Cs2ScV3F12 (R-3m) was studied in r2SCAN+U, where its average Bader charge of Cs equals 0.95 e, its average Bader charge of Sc equals 2.24 e, its average Bader charge of V equals 1.81 e and its average Bader charge of F equals -0.80 e.